Calculated properties

## Sn5Se6 (010) [C2/m], thickness t = 12.3 Å
LDA results
remark: doubtful: it includes the strain energy of another functional's geometry
γ_surf: 0.7 J/m²

## MgPt3O8 [R-3m]
MACE-MPA-0+D3(BJ) (machine-learned potential) results
modulus of rigidity (Hill average): 46.07 GPa
VRH Young's modulus: 117.2 GPa
elastic modulus C11: 244.3 GPa
elastic modulus C12: 75.23 GPa
elastic modulus C13: 44.96 GPa
elastic modulus C33: 79.04 GPa

## LiTl2TiCl6 [R-3]
r2SCAN results
ΔE_f: -1.7 eV per atom

## BiSbTe2Se, neutral Se-on-Te antisite (site 1 of 4) in a sheet, 20-atom cell, from the pure elements
PET-MAD-S 1.6 (machine-learned potential) results
formation energy: -0.1 eV